First-principles data

zinc gallium sulfide (space group P-42m), S-on-Ga antisite (S_{Ga}) | r2SCAN with HSE06 band edges | acceptor ionization energy (0/-) 1.52 eV | acceptor level (0/-) below Ec 1.66 eV | transition level (-/3-) above Ev 2.57 eV | transition level (-/3-) below Ec 0.61 eV
Mg6TiO8 (space group Fm-3m), N-on-O substitution (N_{O}), 24e Wyckoff site, (x, y, z) = (0.23, 0, 0) | hybrid DFT (HSE06) | transition level (3+/+) above Ev 0.26 eV | transition level (3+/+) below Ec 5.20 eV | donor level (+/0) above Ev 1.22 eV | donor ionization energy (+/0) 4.25 eV | acceptor ionization energy (0/-) 2.12 eV | acceptor level (0/-) below Ec 3.35 eV
zircon-type bismuth vanadium tetraoxide, N-on-O substitution (N_{O}) | hybrid DFT (HSE06) | donor level (+/0) above Ev 0.74 eV | donor ionization energy (+/0) 3.00 eV | acceptor ionization energy (0/-) 1.21 eV | acceptor level (0/-) below Ec 2.53 eV
MgHg2Te3 (space group Cc), Hg vacancy (V_{Hg}), Wyckoff position 4a (0.0, 0.42, 1.0) | r2SCAN+rVV10 with HSE06 band edges (remark: further charges may be stable) | transition level (2+/0) above Ev 0.02 eV | transition level (2+/0) below Ec 1.03 eV | transition level (0/2-) above Ev 0.34 eV | transition level (0/2-) below Ec 0.71 eV